Computed values

r2SCAN+rVV10 predicts that RuAl(100) on MgO(100), fit 2 has a minimum distance across the interface d_min of 2.30 Å and a dipole potential step across the interface of 1.74 eV.
r2SCAN+rVV10 predicts that Ti₂AlN(0001) on orthorhombic BiVO₄(001) has a minimum distance across the interface d_min of 1.87 Å and a dipole potential step across the interface of -0.432 eV.
r2SCAN+rVV10 predicts that P6/mmm YSi2(10-11) on P42/mnm SnO2(100) has a minimum distance across the interface d_min of 1.65 Å and a dipole potential step across the interface of -1.91 eV.
r2SCAN+rVV10 predicts that CoAl(100) on MgO(100) has a minimum distance across the interface d_min of 2.02 Å and a dipole potential step across the interface of 2.42 eV.
r2SCAN+rVV10 predicts that Mg(0001) on Rb₂Se(111) has a minimum distance across the interface d_min of 2.58 Å and a dipole potential step across the interface of 1.73 eV.
r2SCAN+rVV10 gives TiN(100) on CdF₂(110) a minimum distance across the interface d_min of 1.95 Å and a dipole potential step across the interface of -0.996 eV.
r2SCAN+rVV10 predicts that TmAu(100) on SiS₂(010) has a minimum distance across the interface d_min of 2.64 Å and a dipole potential step across the interface of -0.980 eV.
r2SCAN+rVV10 predicts that NaNO₃(101̄1) on trigonal SiO₂(101̄0) has a minimum distance across the interface d_min of 1.73 Å.